Simulation summary

Compound & Space group & Case & Method & Remark & Result \\
\hline
gas-phase dissociative ionization e⁻ + AsH(NMe2) → As(NMe2)⁺ + H + 2 e⁻ & - & - & r²SCAN-D4//ωB97X-D3(BJ) & not checked against measurements & thermochemical threshold energy at 0 K 9.77 eV \\
H₃PO₄ pathway for Si–O cleavage of the SiO_xN_y model cluster Si(NH₂)₃-OSiH₃ in water & - & 3 added explicit waters, c(etchant) = 1 mol/L, along the associative path & r²SCAN-D4/SMD//B3LYP-D4 & this method missed its lab check; the change with temperature is unreliable; probably overstates the barrier, as another protonated group would leave first & log10 of the Eyring rate per bond in s⁻¹ (80 °C, 1 mol/L of etchant) -3.8; log10 of the Eyring rate per bond in s⁻¹ (160 °C, 1 mol/L of etchant) -0.8 \\
monoclinic HfO₂ & - & Mn on the Hf site, charge -1, spin 2, about C1 symmetry, nucleus: Hf with 7 O at 2.04 to 2.27 Å, 3.3 Å from the atom with the most spin & PBEsol on HSE06 geometries & hardly checked against measurements for such a metal; the isotropic part lacks core polarization & isotropic ¹⁷⁷Hf hyperfine coupling a 3.10 MHz; axial ¹⁷⁷Hf hyperfine coupling b (A∥ = a + 2b) 0.22 MHz \\
SrHfO₃ with the perovskite structure & - & film with 0% equibiaxial strain in the (110) plane, P1̄ symmetry, axes a_pc ≤ b_pc, monodomain, cell fully clamped, 0 K & r²SCAN+rVV10 with PBEsol's Born charges and ε∞ & not checked against measurements & lowest principal static permittivity 25.4; middle principal static permittivity 28.3; highest principal static permittivity 29.1 \\
α-cristobalite SiO₂(101) bearing 4.9 single silanols per nm², after substitution of 3.7 OH per nm² by F & - & surface area of 1.63 nm² per cell & r²SCAN+rVV10 & - & highest occupied level of the slab (relative to vacuum) -8.82 eV; lowest unoccupied level of the slab (relative to vacuum) -1.98 eV \\
aqueous half-reaction [VO2Cl(H2O)3] + H⁺ + e⁻ ⇌ [VOCl(OH)(H2O)2] + H2O & - & - & ωB97M-V/SMD//B3LYP-D4 with 12 explicit outer waters & the method's mean absolute error on like measurements is 0.19 V & standard reduction potential vs SHE 1.32 V \\
a-InGaZnO₄ & - & Ga atom (with a share of the trapped electrons; neighbours O at 1.85, 1.88 and 1.94 Å; nearest metal In at 2.69 Å; 3.0 Å from the defect) at interstitial H (charge -1; as a hydroxyl; nearest metals Ga at 2.4 Å, Zn at 2.7 Å, In at 2.7 Å, Ga at 2.9 Å and Ga at 3.0 Å) & HSE06 ΔSCF on r²SCAN geometries & not checked against measurements; a learned potential made the glass; metals trap two of the electrons, and in HSE06 such forms are almost never as stable as charge +1; includes a lasting rearrangement of the glass; without the cell's charged background, about 0.2 eV higher per unit of positive charge & core-level Ga 2p binding-energy shift (relative to its element's mean in the defect-free film) -0.58 eV \\
(404̄3) twin boundary of WC (WC structure) & - & - & DFT (r2SCAN) & not checked against measurements & work of separation to the crystal's plain, relaxed faces 4.35 J/m²; work of cleaving the perfect crystal on the boundary's planes 8.02 J/m² \\
gas-phase ion-pair formation e⁻ + SnMe2(OMe) → SnMe(OMe)⁺ + CH3⁻ + e⁻ & - & - & B2GP-PLYP-D3(BJ)//ωB97X-D3(BJ) & not checked against measurements & thermochemical threshold energy at 0 K 9.22 eV \\
O-centered Hf₂O dangling bond near the monolayer WSe₂–amorphous HfO₂ interface after H addition & - & 1.6 Å from interface 1 on the amorphous HfO₂ side & r²SCAN+rVV10 & one site in one model; a lower structure may be missing; not checked against measurements & binding energy (positive if bound) relative to a free H atom (Fermi level at the VBM of monolayer WSe2) 3.96 eV; binding energy (positive if bound) relative to a free H atom (Fermi level at mid-gap of monolayer WSe2) 3.26 eV; binding energy (positive if bound) relative to a free H atom (Fermi level at the CBM of monolayer WSe2) 2.55 eV \\
NiCl2(10-14) & - & reaction Ni(tfac)* + Cl* + Htfac(g) → Ni(tfac)2* + HCl(g) (tfac = trifluoroacetylacetonate) at a top Ni atom (originally bonded to 5 Cl), 1.44 nm² cell & ωB97M-V//r²SCAN+rVV10 & not checked against measurements & reaction energy of the ligand's uptake 0.10 eV \\
wurtzite AlN & - & O on the N site next to interstitial H, charge 0, atom: N with 4 Al at 1.85 to 1.91 Å, 2.3 Å from the defect & DFT (r2SCAN) & - & Bader charge of N (ground state) -2.38 e; change in the Bader charge of N (from the perfect crystal) 0.02 e \\
gaseous GaCl(AsH3)⁻ & - & doublet, anion of: (arsine)chlorogallium & ωB97X-D3(BJ) & - & zero-point energy 0.657 eV; lowest harmonic wavenumber 85 cm-1; highest harmonic wavenumber 2253 cm-1 \\
clean TiSi₂(001) with the C54 structure & - & reaction HfCl4 → HfCl4* (between the inhibitors) at a full inhibitor layer of bis(dimethylamino)dimethylsilane (bound by SiMe2(NMe2)2 → SiC4H12N* + C2H6N*; 1.3 per nm²), 1.57 nm² supercell, gas pressure 10 Pa & transition-state theory on rev-vdW-DF2//r²SCAN+rVV10 & not checked against measurements; from a constrained structure, not a true saddle; the slab has a lower form; the top may be a constrained point on the way into the layer; with estimated vibrations & log10 of the net rate per site in s⁻¹, ignoring competing reactions (150 °C) 0.1; log10 of the net rate per site in s⁻¹, ignoring competing reactions (250 °C) 0.0; log10 of the net rate per site in s⁻¹, ignoring competing reactions (350 °C) 0.0 \\
bare ruthenium(0001) & - & reaction EtI → C2H4* + I* + H* (in which further bonds part too; EtI = iodoethane), 1.01 nm² supercell, gas pressure 10 Pa & transition-state theory on rev-vdW-DF2//r²SCAN+rVV10 & this method missed its lab check on sticking probabilities; a lower path may exist; a structure isn't fully relaxed; its electronic state is in doubt; other bonds change too & log10 of the reverse rate constant in s⁻¹ (250 °C) -6.5 \\
initially bare TiN(100), after adsorbing 16.8 Br per nm² & - & removal of one surface atom as TiBr4(g), 0.71 nm² cell & rev-vdW-DF2//r²SCAN+rVV10 & not checked against measurements; a rebuilt layer, which a real surface needn't reach; an upper bound; the slab may be too thin & removal energy (at the easiest site found, with any ligands taken from the surface) 1.48 eV \\
wurtzite-type GaN with boron substituted on 16.7% of the cation sites & - & (0001) film, 0% epitaxial strain, one Ga₄₀B₈N₄₈ SQS supercell & DFT (r2SCAN) & not checked against measurements & lattice constant a 3.076 Å; lattice constant c 5.051 Å \\
an O vacancy near the interface of Al2O3 on 4H-SiC(0001) & - & 1.8 Å into the amorphous Al2O3 from interface 2, the C face, (000-1), of 4H-SiC against Al2O3, at a site bonded to 3 Al & hybrid DFT (HSE06) & one site in one model & net spin moment (charge state -1) 1 μB; shortest distance across the vacancy, Al-Al (charge state -1) 2.57 Å; largest Hirshfeld spin of one atom, on Al (charge state -1) 0.26 μB \\
β-Si₃N₄(0001) surface with 6.0 NH₂ and 6.0 NH groups per nm² & - & Cl atom (in ClH4HfN2; bonded to Hf; accepting an H bond from N) of the adsorbed product of the step N-HfCl2(NH2)* + NH3 → N-HfCl(NH2)2* + HCl (earlier: HfCl4 binds at N-H and loses Cl as HCl, then NH3 replaces the grafted group's Cl with NH2, releasing HCl), surface concentration Γ = 0.67 nm⁻² & r²SCAN on r²SCAN+rVV10 geometries & the product may have lower forms & Bader charge of Cl (ground state) -0.76 e; Bader charge of Cl (with the core hole, counting its charge) 0.03 e; adsorbate's gain of Bader electrons with the core hole (which overstates the charge transfer) 0.22 \\
aqueous-phase hydrolysis of the Si-O linkage by H₃O⁺ in the Si(OH)F₂-OSiH₃ cluster representing SiO₂ & - & 3 added explicit waters, c(etchant) = 1 mol/L, along the associative path & LC-ωPBE-D3(BJ)/SMD//B3LYP-D4 & this method missed its lab check; the change with temperature is unreliable; probably too high, as the hydronium must stay beside the bond & log10 of the Eyring rate per bond in s⁻¹ (80 °C, 1 mol/L of etchant) 0.2; log10 of the Eyring rate per bond in s⁻¹ (160 °C, 1 mol/L of etchant) 0.7 \\
YAg₂In & Fm3̄m & geometry optimized at the r²SCAN level & r²SCAN + Boltzmann transport with a constant mean free path & this method missed its lab check; the mean Hall coefficient's sign depends on the scattering that is assumed; the bands' parts of the mean Hall coefficient nearly cancel, so unequal scattering could change even its sign & ordinary weak-field Hall coefficient at 295 K (negative if electron-like) 0.855 ×10⁻¹⁰ m³/C \\
clean (110) surface of tungsten & - & surface W atom (bonded to 10 W, and to Ga of the adsorbate; level with the adsorbate-free surface's top heavy atom; one of 3 alike) beside reacted GaMe3 (split into CH3Ga (on W) and 2 × CH3 (on W)), surface concentration Γ = 0.88 nm⁻² & r²SCAN+rVV10 & other products may be lower & shortest bond length W-W 2.68 Å; longest bond length W-W 3.27 Å; bond length W-Ga (to the adsorbate) 2.57 Å \\
P42/nmc tetragonal ZrO₂ containing 6.25% carbon on the metal sites & - & cell and ions relaxed to zero stress, single Zr₃₀C₂O₆₄ SQS cell & r²SCAN+rVV10 & not checked against measurements; the tetragonal cell is distorted, and is tetragonal only on average & shortest edge of the pseudocubic cell 5.097 Å; middle edge of the pseudocubic cell 5.101 Å; longest edge of the pseudocubic cell 5.197 Å \\
Ru5/Cu(100) & - & unreacted with the surface & r²SCAN+rVV10 & this method missed its lab check; its magnetic state differs between methods & energy of the heaped or upright form less the flat-lying form 0.33 eV \\